Calculated properties

Within harmonic transition-state theory on optB88-vdW//rev-vdW-DF2, the reaction HI* → H* + I* on Ru(0001) precovered with 3.1 Me-amd per nm² (1.59 nm² cell, Me-amd: N,N'-dimethylacetamidinate) (remark: the same calculation in rev-vdW-DF2 missed its lab check on clean surfaces' barriers; the saddle is mainly another motion than the bond's breaking) is found to have a log₁₀ of the forward rate constant kf (s⁻¹) at 200 °C of 7.9, a log₁₀ of the forward rate constant kf (s⁻¹) at 300 °C of 8.7, a log₁₀ of the forward rate constant kf (s⁻¹) at 400 °C of 9.2 and a lg(k_rev/s⁻¹) at 300 °C, site-normalised, unit coverages of -9.0.